Task: estimate the r2SCAN result for CrFe2Pt8 (No. 12).
Answer: Drude plasma frequency 3.39 eV, rms Fermi velocity ⟨v_F²⟩^(1/2) 3.07 ×10⁵ m/s, ρλ 15.1 ×10⁻¹⁶ Ω m², lowest Drude plasma frequency 3.17 eV, max. plasma freq. 3.55 eV and ρλ product along the best axis 12.9 ×10⁻¹⁶ Ω m²

Task: estimate the r2SCAN result for Nb5CrRu4 (No. 123).
Answer: Drude plasma frequency 4.28 eV, rms Fermi velocity ⟨v_F²⟩^(1/2) 4.72 ×10⁵ m/s, ρλ 14.0 ×10⁻¹⁶ Ω m², lowest Drude plasma frequency 2.99 eV, max. plasma freq. 4.80 eV and ρλ product along the best axis 11.3 ×10⁻¹⁶ Ω m²

Q: What does r2SCAN give for HfTa5C4 (No. 12)?
A: The Drude plasma frequency is 3.16 eV, the rms Fermi velocity ⟨v_F²⟩^(1/2) is 4.31 ×10⁵ m/s, the ρλ is 23.0 ×10⁻¹⁶ Ω m², the lowest Drude plasma frequency is 2.23 eV, the max. plasma freq. is 3.73 eV and the ρλ product along the best axis is 16.8 ×10⁻¹⁶ Ω m².

Q: What does r2SCAN+U give for Lu2Fe2O7 (No. 227)?
A: The Drude plasma frequency is 2.22 eV, the rms Fermi velocity ⟨v_F²⟩^(1/2) is 3.53 ×10⁵ m/s, the ρλ is 37.5 ×10⁻¹⁶ Ω m² and the transport spin polarization is 100 %.

Q: What does r2SCAN give for Sr6RhGa2 (No. 189)?
A: The Drude plasma frequency is 1.92 eV, the rms Fermi velocity ⟨v_F²⟩^(1/2) is 3.58 ×10⁵ m/s, the ρλ is 55.4 ×10⁻¹⁶ Ω m², the lowest Drude plasma frequency is 1.35 eV, the max. plasma freq. is 2.73 eV and the ρλ product along the best axis is 34.3 ×10⁻¹⁶ Ω m².

Task: estimate the r2SCAN result for Cr2IrPt (No. 25).
Answer: Drude plasma frequency 3.72 eV, rms Fermi velocity ⟨v_F²⟩^(1/2) 3.29 ×10⁵ m/s, ρλ 13.0 ×10⁻¹⁶ Ω m², lowest Drude plasma frequency 3.39 eV, max. plasma freq. 3.94 eV and ρλ product along the best axis 11.6 ×10⁻¹⁶ Ω m²

Task: estimate the r2SCAN result for Sc4NiIr2Zn (No. 166).
Answer: Drude plasma frequency 4.44 eV, rms Fermi velocity ⟨v_F²⟩^(1/2) 4.59 ×10⁵ m/s, ρλ 12.1 ×10⁻¹⁶ Ω m², lowest Drude plasma frequency 4.16 eV, max. plasma freq. 4.57 eV and ρλ product along the best axis 11.6 ×10⁻¹⁶ Ω m²

Task: estimate the r2SCAN result for BaPt2Ga3 (No. 63).
Answer: Drude plasma frequency 3.38 eV, rms Fermi velocity ⟨v_F²⟩^(1/2) 4.78 ×10⁵ m/s, ρλ 22.7 ×10⁻¹⁶ Ω m², lowest Drude plasma frequency 3.31 eV, max. plasma freq. 3.47 eV and ρλ product along the best axis 19.6 ×10⁻¹⁶ Ω m²

Q: What does r2SCAN+rVV10 give for AgSe5 (No. 9)?
A: The Drude plasma frequency is 1.18 eV, the rms Fermi velocity ⟨v_F²⟩^(1/2) is 1.98 ×10⁵ m/s, the ρλ is 77.8 ×10⁻¹⁶ Ω m², the lowest Drude plasma frequency is 0.69 eV, the max. plasma freq. is 1.66 eV and the ρλ product along the best axis is 45.1 ×10⁻¹⁶ Ω m².

Task: estimate the r2SCAN result for NbCr2B4 (No. 71).
Answer: Drude plasma frequency 3.54 eV, rms Fermi velocity ⟨v_F²⟩^(1/2) 3.34 ×10⁵ m/s, ρλ 14.4 ×10⁻¹⁶ Ω m², lowest Drude plasma frequency 2.38 eV, max. plasma freq. 4.34 eV and ρλ product along the best axis 10.1 ×10⁻¹⁶ Ω m²

Q: What does r2SCAN give for Y4Ag3Ga (No. 166)?
A: The Drude plasma frequency is 3.81 eV, the rms Fermi velocity ⟨v_F²⟩^(1/2) is 4.31 ×10⁵ m/s, the ρλ is 15.8 ×10⁻¹⁶ Ω m², the lowest Drude plasma frequency is 3.76 eV, the max. plasma freq. is 3.90 eV and the ρλ product along the best axis is 15.3 ×10⁻¹⁶ Ω m².

Task: estimate the r2SCAN+rVV10 result for MgBi2 (No. 63).
Answer: Drude plasma frequency 7.19 eV, rms Fermi velocity ⟨v_F²⟩^(1/2) 10.7 ×10⁵ m/s, ρλ 11.3 ×10⁻¹⁶ Ω m², lowest Drude plasma frequency 5.14 eV, max. plasma freq. 8.37 eV and ρλ product along the best axis 8.98 ×10⁻¹⁶ Ω m²

Task: estimate the r2SCAN result for Ca10Sb4O3 (No. 139).
Answer: Drude plasma frequency 2.14 eV, rms Fermi velocity ⟨v_F²⟩^(1/2) 3.34 ×10⁵ m/s, ρλ 38.8 ×10⁻¹⁶ Ω m², lowest Drude plasma frequency 0.67 eV, max. plasma freq. 2.58 eV and ρλ product along the best axis 27.1 ×10⁻¹⁶ Ω m²

Task: estimate the r2SCAN result for YPdPtAg (Pmmm).
Answer: Drude plasma frequency 3.56 eV, rms Fermi velocity ⟨v_F²⟩^(1/2) 6.92 ×10⁵ m/s, ρλ 31.0 ×10⁻¹⁶ Ω m², lowest Drude plasma frequency 3.40 eV, max. plasma freq. 3.71 eV and ρλ product along the best axis 29.2 ×10⁻¹⁶ Ω m²

Task: estimate the r2SCAN result for Hf3Cu8 (Pnma).
Answer: Drude plasma frequency 1.79 eV, rms Fermi velocity ⟨v_F²⟩^(1/2) 1.75 ×10⁵ m/s, ρλ 29.5 ×10⁻¹⁶ Ω m², lowest Drude plasma frequency 1.72 eV, max. plasma freq. 1.84 eV and ρλ product along the best axis 28.2 ×10⁻¹⁶ Ω m²

Task: estimate the r2SCAN result for HfCo2Ni (No. 123).
Answer: Drude plasma frequency 3.97 eV, rms Fermi velocity ⟨v_F²⟩^(1/2) 3.71 ×10⁵ m/s, ρλ 14.2 ×10⁻¹⁶ Ω m², lowest Drude plasma frequency 3.92 eV, max. plasma freq. 4.05 eV and ρλ product along the best axis 12.6 ×10⁻¹⁶ Ω m²

Task: estimate the r2SCAN result for Ba2Pd4CuSn3 (No. 115).
Answer: Drude plasma frequency 4.34 eV, rms Fermi velocity ⟨v_F²⟩^(1/2) 5.78 ×10⁵ m/s, ρλ 15.4 ×10⁻¹⁶ Ω m², lowest Drude plasma frequency 2.98 eV, max. plasma freq. 4.88 eV and ρλ product along the best axis 12.1 ×10⁻¹⁶ Ω m²

Q: What does r2SCAN give for Zr3Pd4P3 (No. 62)?
A: The Drude plasma frequency is 1.70 eV, the rms Fermi velocity ⟨v_F²⟩^(1/2) is 1.95 ×10⁵ m/s, the ρλ is 36.5 ×10⁻¹⁶ Ω m², the lowest Drude plasma frequency is 1.39 eV, the max. plasma freq. is 1.91 eV and the ρλ product along the best axis is 27.4 ×10⁻¹⁶ Ω m².

Q: What does r2SCAN give for Hf2TiNiRh2Al3 (No. 38)?
A: The Drude plasma frequency is 2.09 eV, the rms Fermi velocity ⟨v_F²⟩^(1/2) is 2.67 ×10⁵ m/s, the ρλ is 33.8 ×10⁻¹⁶ Ω m², the lowest Drude plasma frequency is 1.18 eV, the max. plasma freq. is 3.11 eV and the ρλ product along the best axis is 17.6 ×10⁻¹⁶ Ω m².

Q: What does r2SCAN give for NbPdSi (No. 62)?
A: The Drude plasma frequency is 2.77 eV, the rms Fermi velocity ⟨v_F²⟩^(1/2) is 2.79 ×10⁵ m/s, the ρλ is 19.2 ×10⁻¹⁶ Ω m², the lowest Drude plasma frequency is 2.61 eV, the max. plasma freq. is 2.93 eV and the ρλ product along the best axis is 17.3 ×10⁻¹⁶ Ω m².

Task: estimate the r2SCAN result for SrPt2Sn2 (No. 129).
Answer: Drude plasma frequency 4.76 eV, rms Fermi velocity ⟨v_F²⟩^(1/2) 6.97 ×10⁵ m/s, ρλ 15.5 ×10⁻¹⁶ Ω m², lowest Drude plasma frequency 3.01 eV, max. plasma freq. 5.42 eV and ρλ product along the best axis 11.6 ×10⁻¹⁶ Ω m²

Q: What does r2SCAN give for CaY2CBi (No. 123)?
A: The Drude plasma frequency is 3.38 eV, the rms Fermi velocity ⟨v_F²⟩^(1/2) is 5.01 ×10⁵ m/s, the ρλ is 22.0 ×10⁻¹⁶ Ω m², the lowest Drude plasma frequency is 3.25 eV, the max. plasma freq. is 3.62 eV and the ρλ product along the best axis is 20.0 ×10⁻¹⁶ Ω m².

Q: What does r2SCAN+rVV10 give for Ga2GeTe4 (I-42m)?
A: The Drude plasma frequency is 0.63 eV, the rms Fermi velocity ⟨v_F²⟩^(1/2) is 2.45 ×10⁵ m/s, the ρλ is 336 ×10⁻¹⁶ Ω m², the lowest Drude plasma frequency is 0.62 eV, the max. plasma freq. is 0.65 eV and the ρλ product along the best axis is 316 ×10⁻¹⁶ Ω m².

Q: What does r2SCAN give for TiNiPt6 (No. 123)?
A: The Drude plasma frequency is 4.35 eV, the rms Fermi velocity ⟨v_F²⟩^(1/2) is 3.32 ×10⁵ m/s, the ρλ is 9.62 ×10⁻¹⁶ Ω m², the lowest Drude plasma frequency is 3.99 eV, the max. plasma freq. is 4.98 eV and the ρλ product along the best axis is 7.22 ×10⁻¹⁶ Ω m².